Within HSE, a (10-10) surface slab of Gd1 In1 Pt2 (approximately 8 Å thick, with La on the outermost Gd sites) is found to have a net magnetic moment μ of 0.90 μB per atom.

C substituting for O (site 3 of 4) in monoclinic LaTaO4 (space group P21/c) (3.12% C) was studied in optB88-vdW, where its total spin magnetic moment of the cell equals 2 μB and its maximum local spin moment equals 1.125 μB.

Within r²SCAN+rVV10, the Mg(Au) defect in Au1 K5 O2 Te1 (space group P4/mmm) (1 of 4 replaced) is found to have a total spin magnetic moment of the cell of 1 μB and a maximum local spin moment of 0.026 μB.

Within vdW-DF-C09, the Ag2 Ge1 Hg1 Se4(100) surface (space group I-42m) (slab thickness = 5.9 Å) is found to have an E_vac − E_VBM of 5.45 eV.

Co1 Ga1 Zr1 (space group P-62m) was studied in r²SCAN, where its unit-cell parameter a equals 6.913 Å, its c equals 3.323 Å, its volumetric mass density equals 7.965 g cm⁻³, its average nearest-neighbor distance ⟨dNN⟩ equals 2.560 Å and its minimum nearest-neighbour distance equals 2.455 Å.

Within TM, the Ir(Cu) defect in Cu3 Sn1 (space group P6_3/mmc) (1 of 18 replaced) (remark: doubtful: it includes the strain energy of another functional's geometry) is found to have a substitution energy E_sub of 0.07 eV.

Within r²SCAN, the Au2 Ga5(001) surface (space group C2/c) (slab thickness = 7.4 Å) is found to have a mean density of states in a window of roughly ±0.2 eV centred on EF of 0.359 states/eV per atom.

A sheet of TaO2I (space group Cmcm) (2 layers) was studied in HSE06+D3, where its theoretical smallest valence-to-conduction band gap at the same k-point equals 1.904 eV.

F substituting for N (next to 6 V) in ZrTi2V2N5 (space group R-3m) (1 in 20) was studied in r²SCAN (remark: doubtful: the cells may be in different spin or electronic states, so their differences needn't come from the stated change), where its mean density of states in a window of roughly ±0.4 eV centred on EF equals 0.455 states/eV per atom.

Within HISS, Bi2 S1 Se2 (space group Pnma) is found to have a theoretical energy gap of 1.86 eV.

Within r²SCAN, the W(Nb) defect (site 5 of 7) in C6 Hf1 Nb7 Si2 (space group P3m1) (14.3% W substitution) is found to have a mean density of states in a window of roughly ±0.4 eV centred on EF of 0.360 states/eV per atom.

Within GGA-PBEsol, the Ni(Cr) defect in Cr1 F6 Mg1 Rb1 (space group P312) (1 of 6 replaced) (remark: doubtful: the moment doesn't fit the electron count, so bands are partly filled on this k-mesh) is found to have a theoretical largest gap near EF of 1.791 eV and a theoretical gap between the highest occupied and lowest unoccupied levels of 0.000 eV.

La1 Mg1 Rh1 Si2 (space group I-4m2) was studied in PBEsol+DMFT, where its largest paramagnetic-state d-shell local moment at long times equals 0.056 μB, its largest instantaneous d-shell magnetic moment equals 1.140 μB and its m*/m_band equals 1.044.

the Au3 Cu2 In3 Pd1(10-10) surface (space group P-62m) (slab thickness = 13.2 Å) was studied in HSE, where its theoretical energy gap equals 0.00 eV.

the Co1 Ge3 La1(100) surface (space group I4mm) (slab thickness = 4.3 Å) was studied in HSE (remark: doubtful: it includes the strain energy of another functional's geometry), where its surface energy σ equals 1.21 J/m2.

Within GGA-PBEsol, the In1 Se4 Y5(001) surface (space group I4/m) (slab thickness = 8.7 Å) is found to have a mean density of states in a window of roughly ±0.2 eV centred on EF of 0.442 states/eV per atom.

Within GGA-PBEsol, a neutral Ni-on-Ti antisite in TiCo2NiSi2 (space group Pmn21) (24-atom cell) is found to have a mean density of states in a window of roughly ±0.4 eV centred on EF of 0.717 states/eV per atom.

Within r²SCAN, ZnCu4 (space group C2/m) is found to have a mean density of states in a window of roughly ±0.4 eV centred on EF of 0.273 states/eV per atom.

Pt5 W1 (space group Cmmm) was studied in r²SCAN, where its unit-cell parameter a equals 3.919 Å, its unit-cell edge length b equals 11.78 Å, its c equals 3.982 Å, its volumetric mass density equals 20.94 g cm⁻³, its average nearest-neighbor distance ⟨dNN⟩ equals 2.717 Å and its minimum nearest-neighbour distance equals 2.699 Å.

Within DFT-LDA, the Cu1 Ga3 Ti3(100) surface (space group C2/m) (slab thickness = 9.8 Å) is found to have a work function φ of 3.80 eV.

Within r²SCAN+rVV10, Fe substituting for Cr in La2Cr2C3 (space group C2/m) (1 in 8) is found to have a substitution energy E_sub of 0.48 eV.

Mg2 O6 P1 Sb1 (space group Cmcm) was studied in r²SCAN, where its formation energy per atom equals -2.57 eV per atom.

Within r²SCAN, the Lu1 Po1(110) surface (space group Fm-3m) (slab thickness = 10.9 Å) is found to have a mean density of states in a window of roughly ±0.2 eV centred on EF of 0.885 states/eV per atom.

As measured, Cd1 Cl6 K4 (R-3c) has a = 12.105, c = 14.909 Å (Cd1 Cl6 K4 type). Within r²SCAN, Cd1 Cl6 K4 (space group R-3c) is found to have a unit-cell parameter a of 12.12 Å and a c of 14.93 Å.

Within HSE, H9 Li1 Mg2 Ni3 (space group P-3m1) is found to have a mean density of states in a window of roughly ±0.4 eV centred on EF of 0.107 states/eV per atom.

Within r²SCAN, O substituting for F in Fr2NaTlF6 (space group Fm-3m) (4.17% O) is found to have a unit-cell parameter a of 9.111 Å, a mean distance between the dopant and its 2 nearest neighbours of 2.317 Å and a per-atom volume change ΔV/V0 of 0.211 %.

Sn substituting for Al in Cu2ZnAlSe4 (space group I-42m) (1 in 4) was studied in HSE, where its mean density of states in a window of roughly ±0.4 eV centred on EF equals 0.378 states/eV per atom.

The Pt(Pb) defect in scrutinyite (PbO2) (1 of 8 replaced) was studied in r²SCAN, where its unit-cell parameter a equals 4.979 Å, its unit-cell edge length b equals 5.899 Å, its c equals 5.447 Å, its mean distance between the dopant and its 6 nearest neighbours equals 2.017 Å and its per-atom volume change ΔV/V0 equals -2.738 %.

A sheet of HfZr2S3Te3 (space group P1) (3 layers) was studied in rVV10, where its work function φ equals 5.18 eV.

A two-dimensional crystal of Fe1 Nb1 S5 (space group P2_1/m) (1 layer thick) was studied in rVV10, where its work function φ equals 4.97 eV.

Within WC, the Pt3 Ti2 Zn1(100) surface (space group C2/m) (slab thickness = 8.2 Å) is found to have a mean density of states in a window of roughly ±0.2 eV centred on EF of 0.688 states/eV per atom, a near-EF spin polarization of 19.50 % and a maximum local spin moment of 0.379 μB.

Measurements on undoped Cu2ZnGeS4 (stannite, I-42m) find a band gap of 2.25 eV (300 K, direct). Within r²SCAN, the Ga(Ge) defect in stannite Cu2ZnGeS4 (space group I-42m) (1 of 5 replaced) is found to have a theoretical largest gap near EF of 0.864 eV and a theoretical gap between the highest occupied and lowest unoccupied levels of 0.000 eV.